DFT results

harmonic transition-state theory on RPBE//rev-vdW-DF2 gives the reaction CH3CH2CH3* → CH3CH2CH2* + H* on Si-terminated NbSi2(10-12) a log10 of the backward rate constant in s⁻¹ (300 °C, per site at unit coverages) of 0.0 and a log10 of the reaction probability per collision from the gas (300 °C) of -17.0. harmonic transition-state theory on optB88-vdW//rev-vdW-DF2 predicts that AlF2I(ads) → AlF2(ads) + I(ads) on NiAl(110) with mixed Al/Ni termination (remark: the same calculation in rev-vdW-DF2 missed its lab check on barriers) has a log10 of the backward rate constant in s⁻¹ (300 °C, per site at unit coverages) of 10.7 and a log10 of the reaction probability per collision from the gas (300 °C) of 0.0.